Calculated properties

We ran r²SCAN on Al5AsSb4 (Imm2) (at 1 GPa) and found that its d$_{max}$ from Sb to its first coordination shell is 2.665 Å and its relative change in volume ΔV/V$_0$ is -1.625 %. We ran HSE on ordered In$_{0.8}$Ga$_{0.2}$P$_{0.8}$Sb$_{0.2}$ (Imm2) and found that its d$_{max}$ from Sb to its first coordination shell is 2.754 Å. We ran r²SCAN on RbCdSbBr₃Cl₃ (P1, No. 1) and found that its d$_{max}$ from Sb to its first coordination shell is 2.835 Å. We ran HSE on GaAlAsSb (Pmc21) (+0.5% biaxial strain in the (100) plane) and found that its d$_{max}$ from Sb to its first coordination shell is 2.661 Å and its strain perpendicular to the (100) plane is -0.281 %. When ordered In$_{0.25}$Al$_{0.75}$Sb$_{0.5}$As$_{0.5}$ (Cm) (-1.6% equibiaxial strain in (010)) is calculated with r²SCAN, the d$_{max}$ from Sb to its first coordination shell is 2.726 Å and the strain perpendicular to the (010) plane is 1.062 %. When Sr$_2$CdSb$_2$ (Cmc2$_1$) (uniaxial [001] strain of -1%) is calculated with HSE, the d$_{max}$ from Sb to its first coordination shell is 3.445 Å and the ⟨ε$_⊥$⟩ is 0.239 %. We ran r²SCAN on Sc$_4$AsSb$_2$Bi (P2/m) (-1.2% equibiaxial strain in (001)) and found that its d$_{max}$ from Sb to its first coordination shell is 2.987 Å and its strain perpendicular to the (001) plane is 1.099 %. We ran r²SCAN on AlGa3P2Sb2 (C2) (-3% biaxial strain in the (100) plane) and found that its d$_{max}$ from Sb to its first coordination shell is 2.619 Å and its strain perpendicular to the (100) plane is 2.644 %. We ran r²SCAN on GaBAsSb (Pmm2) and found that its d$_{max}$ from Sb to its first coordination shell is 2.562 Å. When ordered AlAs$_{0.5}$Sb$_{0.5}$ (Pmn2$_1$) (P = 4.5 GPa) is calculated with r²SCAN, the d$_{max}$ from Sb to its first coordination shell is 2.610 Å and the relative change in volume ΔV/V$_0$ is -5.975 %. We ran HSE on ordered In$_{0.8}$Al$_{0.2}$P$_{0.6}$Sb$_{0.4}$ (Imm2) (P = 4 GPa) and found that its d$_{max}$ from Sb to its first coordination shell is 2.723 Å and its relative change in volume ΔV/V$_0$ is -5.638 %. We ran r²SCAN on Ca$_2$MgAsSb (Cmc2$_1$) (P = 4 GPa) and found that its d$_{max}$ from Sb to its first coordination shell is 3.186 Å and its relative change in volume ΔV/V$_0$ is -7.854 %.